Computed values

Compound & Case & Functional & Remark & Isotropic As-75 hyperfine coupling of the atom with the most spin (charge state 0) [MHz] \\
\hline
vacant In site near the boundary between Al$_{2}$O$_{3}$ and In$_{0.5}$Ga$_{0.5}$As(110) & distance 2.6 Å into In$_{0.5}$Ga$_{0.5}$As from interface 2, (110) lower face of In$_{0.5}$Ga$_{0.5}$As meeting Al$_{2}$O$_{3}$, site coordinated by 4 As & HSE06 & one site in one model; this method missed its lab check & 523.1 \\